Formula & Space group & Case & Method & Upper cut-off frequency enclosing 50% of the integrated spectral thermal conductivity κ(ω) for 100 nm grains [cm^-1] & Upper cut-off frequency enclosing 90% of the integrated spectral thermal conductivity κ(ω) for 100 nm grains [cm^-1] \\
\hline
InN4PZn2 & Pmn2_1, No. 31 & for T = 600 K & r2SCAN & 79 & 153 \\
BiGdO4 & P2_1/c, No. 14 & for T = 300 K & r2SCAN & 62 & 216 \\
Co2Na7O6Rb & C2/m, No. 12 & for T = 300 K & r²SCAN+U & 100 & 301 \\
AlF3 & P4/nmm & at 300 K & r2SCAN & 108 & 433 \\
MgTe4Y2 & C2/m, No. 12 & for T = 600 K & r²SCAN+rVV10 & 43 & 101 \\
NiS4Zr2 & Cm, No. 8 & for T = 600 K & r2SCAN & 66 & 125 \\
Mg4RbSb3 & P4/mmm, No. 123 & for T = 300 K & r²SCAN+rVV10 & 63 & 237 \\
InLaOP & R-3m, No. 166 & for T = 600 K & r2SCAN & 65 & 124 \\
CdCsSe3Tb & Cmcm, No. 63 & for T = 600 K & r²SCAN+rVV10 & 41 & 125 \\
FNbO2 & Cc, No. 9 & for T = 300 K & r2SCAN & 98 & 294 \\
HgIn2S4 thiospinel & - & for T = 300 K & r2SCAN & 66 & 181 \\
Bi4SnTe7 & P-3m1, No. 164 & for T = 300 K & r²SCAN+rVV10 & 31 & 96 \\
GeMnO6Sn & P4_2nm, No. 102 & for T = 600 K & r²SCAN+U & 120 & 277 \\
Ag2AlInO4 & P-3m1, No. 164 & for T = 600 K & r2SCAN & 116 & 270 \\
RhSbS & Pca21 & at 600 K & r2SCAN & 78 & 140 \\
GeSSe3Zr & Cmc2_1, No. 36 & for T = 600 K & r²SCAN+rVV10 & 57 & 118 \\
sulvanite (Cu3S4V) & - & for T = 600 K & r2SCAN & 50 & 80 \\
Pt4S3Se & P-4m2, No. 115 & for T = 300 K & r2SCAN & 80 & 141 \\
GaPS2Se2 & P1, No. 1 & for T = 600 K & r²SCAN+rVV10 & 47 & 94 \\
HfSe2 & R-3m & at 600 K & r²SCAN+rVV10 & 52 & 109 \\
Mg2C3 & C2/m & at 300 K & r2SCAN & 175 & 324 \\
MgS2Zn & I-42d, No. 122 & for T = 600 K & r2SCAN & 66 & 151 \\
Ca4FeO5 & C2/m & at 300 K & r²SCAN+U & 117 & 328 \\
AlScSe3 & Pnma, No. 62 & for T = 300 K & r²SCAN+rVV10 & 61 & 123 \\